Computed values

Q: What does r²SCAN+rVV10 with HSE06 band edges give for hexagonal MgB₂(101̄1) deposited on rock-salt NiO(100), lattice match 2 (remark: this method failed a lab check: a barrier's change between two metals on one substrate)?
A: The Schottky barrier height for electrons is 2.23 eV and the Schottky barrier height for holes is 2.40 eV.

Task: estimate the r²SCAN+rVV10 with HSE06 band edges result for tetragonal FePt(001) deposited on orthorhombic RuP₂(101) (remark: this method failed a lab check: a barrier's change between two metals on one substrate).
Answer: Schottky barrier height for electrons 0.414 eV and Schottky barrier height for holes 0.632 eV

Task: estimate the r²SCAN+rVV10 with HSE06 band edges result for orthorhombic Cu₂SnTe₃(010) deposited on orthorhombic BaSiO₃(001) (remark: this method failed a lab check: a barrier's change between two metals on one substrate).
Answer: Schottky barrier height for electrons 3.15 eV and Schottky barrier height for holes 3.31 eV

Q: What does r²SCAN+rVV10 with HSE06 band edges give for cubic TiN(100) deposited on cubic NaF(100), lattice match 2 (remark: this method failed a lab check: a barrier's change between two metals on one substrate)?
A: The Schottky barrier height for electrons is 2.47 eV and the Schottky barrier height for holes is 6.37 eV.

Q: What does r²SCAN+rVV10 with HSE06 band edges give for bcc Nb(110) deposited on monoclinic Ag₂ZnSiO₄(010) (remark: this method failed a lab check: a barrier's change between two metals on one substrate)?
A: The Schottky barrier height for electrons is 0.0616 eV and the Schottky barrier height for holes is 2.12 eV.

Q: What does r²SCAN+rVV10 with HSE06 band edges give for cubic RuAl(100) deposited on hexagonal Na₃As(101̄0), lattice match 3 (remark: this method failed a lab check: a barrier's change between two metals on one substrate)?
A: The Schottky barrier height for electrons is -0.331 eV and the Schottky barrier height for holes is 1.05 eV.

Task: estimate the r²SCAN+rVV10 with HSE06 band edges result for hexagonal TaB₂(0001) deposited on orthorhombic LaGaO₃(110) (remark: this method failed a lab check: a barrier's change between two metals on one substrate).
Answer: Schottky barrier height for electrons 1.93 eV and Schottky barrier height for holes 3.58 eV

Task: estimate the r²SCAN+rVV10 with HSE06 band edges result for hexagonal Y₅Ge₃(0001) deposited on rhombohedral MgTiO₃(0001) (remark: this method failed a lab check: a barrier's change between two metals on one substrate).
Answer: Schottky barrier height for electrons 0.602 eV and Schottky barrier height for holes 4.66 eV

Q: What does r²SCAN+rVV10 with HSE06 band edges give for cubic ScAl₃(110) deposited on monoclinic ZrS₃(001) (remark: this method failed a lab check: a barrier's change between two metals on one substrate)?
A: The Schottky barrier height for electrons is 0.113 eV and the Schottky barrier height for holes is 1.85 eV.

Q: What does r²SCAN+rVV10 with HSE06 band edges give for Fm-3m Al(100) on P-4m2 CdZnTe2(001) [zincblende (100)] (remark: this method failed a lab check: a barrier's change between two metals on one substrate)?
A: The Schottky barrier height for electrons is 0.826 eV and the Schottky barrier height for holes is 0.704 eV.

Q: What does r²SCAN+rVV10 with HSE06 band edges give for AlB2-type ThNi₂(0001) deposited on cubic BeS(111)B (remark: this method failed a lab check: a barrier's change between two metals on one substrate)?
A: The Schottky barrier height for electrons is 2.07 eV and the Schottky barrier height for holes is 2.01 eV.

Task: estimate the r²SCAN+rVV10 with HSE06 band edges result for hexagonal Ti(0001) deposited on tetragonal AlInAs₂(112) [zincblende (110)], lattice match 3 (remark: this method failed a lab check: a barrier's change between two metals on one substrate).
Answer: Schottky barrier height for electrons 0.719 eV and Schottky barrier height for holes 0.679 eV

Q: What does r²SCAN with HSE06 band edges give for the CdSe(101̄0)–NiSi₂ interface (remark: this method failed a lab check: a barrier's change between two contacts on one III–V crystal; this method failed a lab check: a barrier's change between two nitrides or other such compounds on Si or Ge)?
A: The Schottky barrier height for electrons is 0.148 eV and the Schottky barrier height for holes is 1.27 eV.

Q: What does r²SCAN+rVV10 with HSE06 band edges give for hexagonal Ti(0001) deposited on rhombohedral CsICl₂(011̄2) (remark: this method failed a lab check: a barrier's change between two metals on one substrate)?
A: The Schottky barrier height for electrons is 1.92 eV and the Schottky barrier height for holes is 1.28 eV.

Task: estimate the r²SCAN+rVV10 with HSE06 band edges result for cubic LaS(100) deposited on InSe(0001) (P6̄m2) (remark: this method failed a lab check: a barrier's change between two metals on one substrate).
Answer: Schottky barrier height for electrons 0.00565 eV and Schottky barrier height for holes 1.10 eV

Q: What does r²SCAN+rVV10 with HSE06 band edges give for I4/mcm Nb5Si3(100) on P213 RuGe(100) (remark: this method failed a lab check: a barrier's change between two metals on one substrate)?
A: The Schottky barrier height for electrons is 0.322 eV and the Schottky barrier height for holes is 0.228 eV.

Q: What does r²SCAN+rVV10 with HSE06 band edges give for tetragonal TiGa₃(001) deposited on tetragonal TmOI(001) (remark: this method failed a lab check: a barrier's change between two metals on one substrate; 4f levels left out)?
A: The Schottky barrier height for electrons is 0.734 eV and the Schottky barrier height for holes is 3.28 eV.

Task: estimate the r²SCAN+rVV10 with HSE06 band edges result for Ru(0001) on M′-fergusonite-type YTaO₄(010).
Answer: Schottky barrier height for electrons 1.39 eV

Task: estimate the r²SCAN+rVV10 with HSE06 band edges result for cubic Pd₃Sn(100) deposited on orthorhombic PdS₂(001) (remark: this method failed a lab check: a barrier's change between two metals on one substrate).
Answer: Schottky barrier height for electrons 0.308 eV and Schottky barrier height for holes 0.598 eV

Task: estimate the r²SCAN+rVV10 with HSE06 band edges result for fcc Au(111) deposited on monoclinic La₂Si₂O₇(001) (remark: this method failed a lab check: a barrier's change between two metals on one substrate).
Answer: Schottky barrier height for electrons 3.83 eV and Schottky barrier height for holes 3.11 eV

Task: estimate the r²SCAN+rVV10 with HSE06 band edges result for fcc Pt(111) deposited on orthorhombic Ag₂SO₄(001) (remark: this method failed a lab check: a barrier's change between two metals on one substrate).
Answer: Schottky barrier height for electrons 1.78 eV and Schottky barrier height for holes 1.38 eV

Task: estimate the r²SCAN+rVV10 with HSE06 band edges result for the 1L-PtSe₂/Os(0001) interface (remark: this method failed a lab check: a barrier's change between two contacts, against spectra).
Answer: Schottky barrier height for electrons 1.17 eV and Schottky barrier height for holes 0.567 eV

Q: What does r²SCAN+rVV10 with HSE06 band edges give for hexagonal MoC(101̄0) deposited on cubic GaSb(100) (remark: this method failed a lab check: a barrier's change between two metals on one substrate)?
A: The Schottky barrier height for electrons is 0.571 eV and the Schottky barrier height for holes is 0.0432 eV.

Task: estimate the r²SCAN+rVV10 with HSE06 band edges result for the 1L-ZrS₃/Ca₂N interface (remark: the sheet didn't stay whole; this method failed a lab check: a barrier's change between two contacts, against spectra).
Answer: Schottky barrier height for electrons 0.418 eV and Schottky barrier height for holes 1.61 eV